Calculated properties

crystal  space group  case  method  density of states N(E) averaged over approximately E_F ± 0.2 eV [states/eV per atom]
CdBe4Au3  R3  -  SCAN  0.200
Ti2PtPdSi4  Pm  +2% uniaxial strain along [010]  r2SCAN+rVV10  0.379